Calculated properties

| crystal | symmetry | case | theory | work function [eV] |
|---|---|---|---|---|
| (101)-oriented tetragonal CaAu2Ge2 surface | I4/mmm, No. 139 | Au-terminated, with Ge beneath | r²SCAN | 4.8 |